Q: What does HSE06 on r2SCAN geometries give for an O atom (bonded to 1 Ga and 3 Zn; 3.04 Å from the defect) at an O vacancy holding two H (charge +2; as one H on metal and a hydroxyl; the missing O was bonded to 4 Zn; nearest metals Zn at 1.8 Å, Zn at 2.1 Å, Zn at 2.7 Å, Zn at 2.9 Å and Ga at 3.5 Å) in amorphous indium gallium zinc oxide with an atomic ratio of In:Ga:Zn = 1:3:6 (remark: such values missed their lab check; a learned potential made the glass)?
A: The nuclear quadrupole coupling constant C_Q of ¹⁷O is 4.10 MHz.

Task: estimate the HSE06 on r2SCAN geometries result for an O atom (bonded to 2 In and 1 Ga at 1.88 to 2.20 Å) in amorphous In-Ga-Zn oxide (In:Ga:Zn = 2:1:2) (defect-free, quenched sample 6) (remark: such values missed their lab check; a learned potential made the glass).
Answer: nuclear quadrupole coupling constant C_Q of ¹⁷O 4.34 MHz

Q: What does r2SCAN give for an O atom (of a hydroxyl; neighbours Zn at 1.97 Å (which has 4 O), In at 2.14 Å (5 O), In at 2.55 Å (6 O); H at 0.974 Å; 0.97 Å from the defect) at interstitial H (charge +1; as a hydroxyl; nearest metals Zn at 2.3 Å, Ga at 2.6 Å, In at 2.6 Å, In at 2.7 Å and Ga at 2.9 Å) in amorphous indium gallium zinc oxide with an atomic ratio of In:Ga:Zn = 2:3:1 (remark: such values missed their lab check; a learned potential made the glass)?
A: The nuclear quadrupole coupling constant C_Q of ¹⁷O is -4.35 MHz and the quadrupolar asymmetry is 0.62.

Q: What does r2SCAN give for an O atom (bonded to 2 Ga and 1 Zn; 3.78 Å from the defect) at interstitial H (charge -1; as a hydroxyl; nearest metals Ga at 2.5 Å, Zn at 2.5 Å, Ga at 2.5 Å, Ga at 2.7 Å and Ga at 2.8 Å) in amorphous gallium-zinc oxide (2:1 Ga:Zn) (remark: such values missed their lab check; a learned potential made the glass; metals trap two of the electrons)?
A: The nuclear quadrupole coupling constant C_Q of ¹⁷O is 6.49 MHz and the quadrupolar asymmetry is 0.24.

Task: estimate the HSE06 on r2SCAN geometries result for an O atom (bonded to 2 In and 2 Zn at 2.09 to 2.26 Å) in amorphous In-Ga-Zn oxide (In:Ga:Zn = 5:1:6) (defect-free, quenched sample 5) (remark: such values missed their lab check; a learned potential made the glass).
Answer: nuclear quadrupole coupling constant C_Q of ¹⁷O 4.75 MHz

Task: estimate the r2SCAN result for an O atom (bonded to 2 In and 1 Ga at 1.79 to 2.13 Å) in amorphous indium-gallium oxide (3:1 In:Ga) (defect-free, quenched sample 5) (remark: such values missed their lab check; a learned potential made the glass).
Answer: nuclear quadrupole coupling constant C_Q of ¹⁷O 5.56 MHz and quadrupolar asymmetry 0.66

Task: estimate the LAK on r2SCAN geometries result for an O atom (bonded to 1 Ga and 3 Zn; 3.07 Å from the defect) at an O vacancy holding one H (charge -1; as H on metal; the missing O was bonded to 3 Ga; nearest metals Ga at 1.5 Å, Ga at 1.9 Å, Ga at 2.0 Å, Zn at 2.5 Å and Zn at 3.4 Å) in amorphous gallium-zinc oxide (1:2 Ga:Zn) (remark: such values missed their lab check; a learned potential made the glass; it may ionize in a larger cell; metals trap two of the electrons, and in HSE06 such forms are almost never as stable as charge +1).
Answer: nuclear quadrupole coupling constant C_Q of ¹⁷O -3.63 MHz

Task: estimate the LAK on r2SCAN geometries result for an O atom (bonded to 4 Ga; to 3 Ga without the defect; 3.85 Å from the defect) at an O vacancy (charge +2; the missing O was bonded to 2 Ga and 1 Zn; nearest metals Ga at 1.6 Å, Ga at 2.4 Å, Zn at 2.8 Å, Ga at 3.4 Å and Ga at 3.6 Å) in amorphous gallium-zinc oxide (5:1 Ga:Zn) (remark: such values missed their lab check; a learned potential made the glass).
Answer: nuclear quadrupole coupling constant C_Q of ¹⁷O 2.03 MHz

Task: estimate the LAK on r2SCAN geometries result for an O atom (bonded to 1 In and 3 Zn; 2.84 Å from the defect) at an O vacancy with one H 2.2 Å away (charge -1; as H on metal; the missing O was bonded to 1 In, 1 Ga and 2 Zn; the metals nearest to the vacant site are Zn at 1.4 Å, Ga at 1.5 Å, Zn at 2.0 Å, In at 2.4 Å and Zn at 3.4 Å) in amorphous indium gallium zinc oxide with an atomic ratio of In:Ga:Zn = 4:2:3 (remark: such values missed their lab check; a learned potential made the glass; it may ionize in a larger cell; metals trap two of the electrons, and in HSE06 such forms are almost never as stable as charge +1).
Answer: nuclear quadrupole coupling constant C_Q of ¹⁷O 2.40 MHz

Task: estimate the r2SCAN result for an O atom (bonded to 4 Zn; 3.88 Å from the defect) at interstitial H (charge -1; as a hydroxyl; nearest metals Zn at 2.4 Å, Zn at 2.4 Å, In at 2.6 Å, Zn at 2.7 Å and In at 2.9 Å) in amorphous In-Zn oxide (In:Zn = 1:5) (remark: such values missed their lab check; a learned potential made the glass; it may ionize in a larger cell; metals trap two of the electrons, and in HSE06 such forms are almost never as stable as charge +1).
Answer: nuclear quadrupole coupling constant C_Q of ¹⁷O 2.03 MHz and quadrupolar asymmetry 0.48

Q: What does HSE06 on r2SCAN geometries give for an O atom (bonded to 2 In and 1 Ga; 3.73 Å from the defect) at interstitial H (charge -1; as H on metal; nearest metals Zn at 1.7 Å, In at 1.9 Å, In at 2.7 Å, In at 3.3 Å and Ga at 3.3 Å) in amorphous indium gallium zinc oxide with an atomic ratio of In:Ga:Zn = 5:1:3 (remark: such values missed their lab check; a learned potential made the glass; usually not the lowest form at this charge)?
A: The nuclear quadrupole coupling constant C_Q of ¹⁷O is 5.56 MHz.

Task: estimate the LAK on r2SCAN geometries result for an O atom (bonded to 2 Ga and 1 Zn; 2.94 Å from the defect) at an O vacancy with one H 3.9 Å away (charge -1; as H on metal; the missing O was bonded to 2 Ga and 1 Zn; the metals nearest to the vacant site are Zn at 1.2 Å, Ga at 1.8 Å, Ga at 2.2 Å, Zn at 3.1 Å and Zn at 3.6 Å) in amorphous In-Ga-Zn oxide (In:Ga:Zn = 1:3:2) (remark: such values missed their lab check; a learned potential made the glass; metals trap two of the electrons, and in HSE06 such forms are almost never as stable as charge +1; includes a lasting rearrangement of the glass).
Answer: nuclear quadrupole coupling constant C_Q of ¹⁷O 4.14 MHz

Task: estimate the r2SCAN result for an O atom (bonded to 4 In at 2.09 to 2.29 Å) in amorphous In-Zn oxide (In:Zn = 1:1) (defect-free, quenched sample 5) (remark: such values missed their lab check; a learned potential made the glass; the sign means little, as η is near 1).
Answer: nuclear quadrupole coupling constant C_Q of ¹⁷O -2.74 MHz and quadrupolar asymmetry 0.91

Task: estimate the HSE06 on r2SCAN geometries result for an O atom (bonded to 3 Ga; to 2 Ga without the defect; 3.90 Å from the defect) at interstitial H (charge -1; as a hydroxyl; nearest metals Ga at 2.2 Å, Ga at 2.3 Å, In at 2.7 Å, Ga at 3.3 Å and Ga at 3.6 Å) in amorphous In-Ga oxide (In:Ga = 1:5) (remark: such values missed their lab check; a learned potential made the glass; the structure isn't a minimum in HSE06; it may ionize in a larger cell; metals trap two of the electrons, and in HSE06 such forms are almost never as stable as charge +1).
Answer: nuclear quadrupole coupling constant C_Q of ¹⁷O 5.61 MHz

Task: estimate the r2SCAN result for an O atom (bonded to 4 Zn; 3.49 Å from the defect) at an O vacancy (charge +2; the missing O was bonded to 4 Zn; nearest metals Zn at 2.1 Å, Zn at 2.4 Å, Zn at 2.6 Å, Zn at 3.0 Å and Ga at 3.2 Å) in amorphous gallium-zinc oxide (1:5 Ga:Zn) (remark: such values missed their lab check; a learned potential made the glass; includes a lasting rearrangement of the glass).
Answer: nuclear quadrupole coupling constant C_Q of ¹⁷O 3.09 MHz and quadrupolar asymmetry 0.24

Q: What does HSE06 on r2SCAN geometries give for an O atom (bonded to 3 In at 2.06 to 2.14 Å) in amorphous indium-zinc oxide (2:1 In:Zn) (defect-free, quenched sample 8) (remark: such values missed their lab check; a learned potential made the glass)?
A: The nuclear quadrupole coupling constant C_Q of ¹⁷O is 5.17 MHz.

Task: estimate the LAK on r2SCAN geometries result for an O atom (bonded to 1 Ga and 3 Zn; 3.04 Å from the defect) at interstitial H (charge +1; as a hydroxyl; nearest metals Ga at 2.5 Å, Zn at 2.6 Å, Ga at 2.7 Å, In at 2.7 Å and In at 2.8 Å) in amorphous In-Ga-Zn oxide (In:Ga:Zn = 1:1:2) (remark: such values missed their lab check; a learned potential made the glass; includes a lasting rearrangement of the glass; the sign means little, as η is near 1).
Answer: nuclear quadrupole coupling constant C_Q of ¹⁷O 3.20 MHz

Q: What does LAK on r2SCAN geometries give for an O atom (bonded to 2 In and 1 Ga; 3.76 Å from the defect) at interstitial H (charge -1; as H on metal; nearest metals Ga at 1.7 Å, Ga at 1.9 Å, Ga at 2.8 Å, Ga at 2.9 Å and In at 3.3 Å) in amorphous In-Ga-Zn oxide (In:Ga:Zn = 3:2:1) (remark: such values missed their lab check; a learned potential made the glass; usually not the lowest form at this charge)?
A: The nuclear quadrupole coupling constant C_Q of ¹⁷O is 5.27 MHz.

Q: What does LAK on r2SCAN geometries give for an O atom (bonded to 3 Ga; 3.64 Å from the defect) at interstitial H (charge -1; as H on metal; nearest metals Ga at 1.6 Å, Ga at 2.8 Å, Ga at 2.9 Å, Ga at 3.0 Å and Ga at 3.2 Å) in amorphous Ga2O3 (remark: such values missed their lab check; a learned potential made the glass; usually not the lowest form at this charge)?
A: The nuclear quadrupole coupling constant C_Q of ¹⁷O is 5.95 MHz.

Task: estimate the LAK on r2SCAN geometries result for an O atom (bonded to 3 In; 2.20 Å from the defect) at interstitial H (charge -1; as a hydroxyl; nearest metals In at 2.7 Å, In at 2.8 Å, In at 2.9 Å, In at 3.2 Å and In at 3.7 Å) in amorphous In2O3 (remark: such values missed their lab check; a learned potential made the glass; metals trap two of the electrons, and in HSE06 such forms are almost never as stable as charge +1).
Answer: nuclear quadrupole coupling constant C_Q of ¹⁷O 4.23 MHz

Task: estimate the r2SCAN result for an O atom (bonded to 1 In, 1 Ga and 2 Zn at 1.89 to 2.31 Å) in amorphous In-Ga-Zn oxide (In:Ga:Zn = 2:1:3) (defect-free, quenched sample 7) (remark: such values missed their lab check; a learned potential made the glass).
Answer: nuclear quadrupole coupling constant C_Q of ¹⁷O -2.02 MHz and quadrupolar asymmetry 0.64

Q: What does HSE06 on r2SCAN geometries give for an O atom (neighbours Ga at 1.86 Å (which has 4 O), Ga at 1.86 Å (4 O), In at 2.19 Å (5 O); 3.72 Å from the defect) at an O vacancy (charge 0; the missing O was bonded to 1 In and 2 Ga; nearest metals Ga at 1.6 Å, In at 1.7 Å, Ga at 1.9 Å, Ga at 3.0 Å and Ga at 3.4 Å) in amorphous indium-gallium oxide (1:2 In:Ga) (remark: such values missed their lab check; a learned potential made the glass)?
A: The nuclear quadrupole coupling constant C_Q of ¹⁷O is 5.13 MHz and the quadrupolar asymmetry is 0.58.

Q: What does HSE06 on r2SCAN geometries give for an O atom (bonded to 2 In and 2 Zn at 1.90 to 2.32 Å) in amorphous indium-zinc oxide (1:2 In:Zn) (defect-free, quenched sample 7) (remark: such values missed their lab check; a learned potential made the glass)?
A: The nuclear quadrupole coupling constant C_Q of ¹⁷O is -3.61 MHz.

Task: estimate the r2SCAN result for an O atom (bonded to 1 In and 2 Ga; 3.31 Å from the defect) at an O vacancy holding one H (charge -1; as H on metal; the missing O was bonded to 1 Ga and 2 Zn; nearest metals Zn at 1.6 Å, Ga at 1.6 Å, Zn at 2.6 Å, Zn at 2.7 Å and Zn at 3.4 Å) in amorphous indium gallium zinc oxide with an atomic ratio of In:Ga:Zn = 2:1:1 (remark: such values missed their lab check; a learned potential made the glass; it may ionize in a larger cell; metals trap two of the electrons, and in HSE06 such forms are almost never as stable as charge +1).
Answer: nuclear quadrupole coupling constant C_Q of ¹⁷O 5.06 MHz and quadrupolar asymmetry 0.21

Task: estimate the HSE06 on r2SCAN geometries result for an O atom (bonded to 2 In and 2 Ga at 1.84 to 2.52 Å) in amorphous indium-gallium oxide (2:1 In:Ga) (defect-free, quenched sample 8) (remark: such values missed their lab check; a learned potential made the glass).
Answer: nuclear quadrupole coupling constant C_Q of ¹⁷O -4.02 MHz

Q: What does LAK on r2SCAN geometries give for an O atom (bonded to 2 In, 1 Ga and 1 Zn; 2.43 Å from the defect) at an O vacancy (charge +2; the missing O was bonded to 1 In, 1 Ga and 2 Zn; nearest metals Zn at 1.9 Å, Ga at 2.2 Å, In at 2.6 Å, Zn at 2.7 Å and Zn at 3.0 Å) in low-density amorphous structure of InGaZnO4 at 4.75 grams per cubic centimetre (remark: such values missed their lab check; a learned potential made the glass; includes a lasting rearrangement of the glass)?
A: The nuclear quadrupole coupling constant C_Q of ¹⁷O is -1.01 MHz.

Task: estimate the LAK on r2SCAN geometries result for an O atom (bonded to 2 Ga and 2 Zn; 2.60 Å from the defect) at interstitial H (charge -1; as H on metal; nearest metals Ga at 1.6 Å, Zn at 1.8 Å, Ga at 2.8 Å, Ga at 2.9 Å and Ga at 3.0 Å) in amorphous indium gallium zinc oxide with an atomic ratio of In:Ga:Zn = 1:4:1 (remark: such values missed their lab check; a learned potential made the glass; usually not the lowest form at this charge).
Answer: nuclear quadrupole coupling constant C_Q of ¹⁷O 3.81 MHz

Task: estimate the HSE06 on r2SCAN geometries result for an O atom (bonded to 1 In and 2 Ga at 1.81 to 2.18 Å) in amorphous indium-gallium oxide (1:1 In:Ga) (defect-free, quenched sample 5) (remark: such values missed their lab check; a learned potential made the glass).
Answer: nuclear quadrupole coupling constant C_Q of ¹⁷O 4.80 MHz

Q: What does LAK on r2SCAN geometries give for an O atom (bonded to 3 In; to 4 In without the defect; 3.71 Å from the defect) at an O vacancy (charge +2; the missing O was bonded to 4 In; nearest metals In at 2.2 Å, In at 2.2 Å, In at 2.4 Å, In at 2.4 Å and In at 3.0 Å) in amorphous indium-zinc oxide (5:1 In:Zn) (remark: such values missed their lab check; a learned potential made the glass; the sign means little, as η is near 1)?
A: The nuclear quadrupole coupling constant C_Q of ¹⁷O is 2.26 MHz.

Q: What does LAK on r2SCAN geometries give for an O atom (neighbours Zn at 1.95 Å (which has 4 O), Zn at 1.97 Å (4 O), Zn at 1.97 Å (4 O), Zn at 2.05 Å (6 O); 3.33 Å from the defect) at interstitial H (charge -1; as H on metal; nearest metals Zn at 1.6 Å, Zn at 1.9 Å, In at 2.2 Å, Zn at 3.0 Å and Zn at 3.1 Å) in amorphous indium-zinc oxide (1:3 In:Zn) (remark: such values missed their lab check; a learned potential made the glass; usually not the lowest form at this charge)?
A: The nuclear quadrupole coupling constant C_Q of ¹⁷O is -2.98 MHz and the quadrupolar asymmetry is 0.86.

Q: What does r2SCAN give for an O atom (bonded to 1 Ga and 2 Zn; to 1 Ga and 3 Zn without the defect; 3.79 Å from the defect) at interstitial H (charge -1; as a hydroxyl; nearest metals Ga at 2.5 Å, Zn at 2.6 Å, Zn at 2.6 Å, Zn at 2.9 Å and Ga at 2.9 Å) in amorphous indium gallium zinc oxide with an atomic ratio of In:Ga:Zn = 1:1:4 (remark: such values missed their lab check; a learned potential made the glass; it may ionize in a larger cell; metals trap two of the electrons, and in HSE06 such forms are almost never as stable as charge +1)?
A: The nuclear quadrupole coupling constant C_Q of ¹⁷O is -3.60 MHz and the quadrupolar asymmetry is 0.88.